MnLaCsCl₆ in P312, Bi-for-Mn substitution, 1 in 6 / HSE06 / calculated widest DOS gap near the Fermi level EF: 2.828 eV / calculated occupied-unoccupied gap: 0.897 eV / total spin moment ms of the cell: 26 Bohr magnetons / largest on-site spin moment: 4.581 Bohr magnetons